Ru2CuAl6 [C2/m] by TPSS → average DOS within approximately ±0.2 eV of the Fermi level 0.205 states/eV per atom
ordered Ga0.5In0.5SbTe3, freestanding sheet by GGA-PBEsol (remark: doubtful) → E_vac − E_VBM 4.71 eV